First-principles data

tantalum nitride (TaN) in #187, freestanding [10$\bar{1}$0]-oriented nanowire, 1.23 nm in diameter,, 56 atoms per unit cell, composition Ta$_{28}$N$_{28}$, T = 300 K, transport along the wire axis / r²SCAN (remark: not checked against measurements; magnetic here, unlike the bulk, perhaps spuriously; very sensitive to the Fermi level; another spin state competes; the k-mesh may miscount a channel) / ballistic conductance G with a rigid -0.2 eV shift of the Fermi level: 2.18 G₀ / ballistic conductance G with a rigid -0.1 eV shift of the Fermi level: 2.26 G₀ / ballistic conductance G with a rigid +0.1 eV shift of the Fermi level: 1.75 G₀ / ballistic conductance G with a rigid +0.2 eV shift of the Fermi level: 1.81 G₀
intermetallic RhAl in #221, freestanding [111]-oriented nanowire, 0.81 nm in diameter,, 20 atoms per unit cell, composition Al$_{10}$Rh$_{10}$, T = 300 K, transport along the wire axis / RPBE on rescaled r2SCAN geometries (remark: not checked against measurements) / ballistic conductance G with a rigid -0.2 eV shift of the Fermi level: 3.20 G₀ / ballistic conductance G with a rigid -0.1 eV shift of the Fermi level: 3.89 G₀ / ballistic conductance G with a rigid +0.1 eV shift of the Fermi level: 3.92 G₀ / ballistic conductance G with a rigid +0.2 eV shift of the Fermi level: 4.70 G₀
titanium silicide (TiSi$_2$) in #70, freestanding [001]-oriented nanowire, 0.56 nm in diameter,, crystal axes a, b, c in increasing length, each repeating unit containing 15 atoms as Ti$_5$Si$_{10}$, conduction along the wire length at 300 K / RPBE on rescaled r2SCAN geometries (remark: not checked against measurements; partly reconstructed from the ideal cut; gapped, so only thermal carriers conduct and the value is very unsure) / ballistic conductance: 0.338 G₀ / ballistic conductance per unit area: 0.104 ×10¹⁵ S/m² / conductance per unit cross section relative to bulk in the ballistic limit: 0.197 / (σ/τ)/(σ/τ)_bulk at equal constant τ: 0.0422 / G↑/(G↑ + G↓) in the ballistic limit (↑ = majority spin): 36 %
Rh in #225, freestanding [100]-oriented nanowire, 0.64 nm in diameter,, 9 atoms/cell, 300 K, I ∥ wire axis / PBEsol + non-self-consistent spin-orbit coupling on rescaled r2SCAN geometries (remark: not checked against measurements; functionals differ widely on its moments; very sensitive to the Fermi level) / ballistic conductance: 2.86 G₀ / ballistic conductance per unit area: 0.690 ×10¹⁵ S/m² / conductance per unit cross section relative to bulk in the ballistic limit: 0.294 / (σ/τ)/(σ/τ)_bulk at equal constant τ: 0.0499